Calculated properties

We ran r2SCAN with HSE06 band edges on Ru on C's site in 4H-SiC (P63mc) (on the 2a site with 4 Si neighbours at a mean 1.89 Å) (remark: such peaks were too low in GaN) and found that its luminescence band maximum for radiative capture of an electron by the defect with charge +1 is 1.57 eV.
We ran r2SCAN+rVV10 with HSE06 band edges on the C_B defect in h-BN (P63/mmc, hexagonal) (remark: such peaks were too low in GaN; this method missed its lab check on levels) and found that its vertical emission energy for radiative hole capture by the 0 state is 3.12 eV.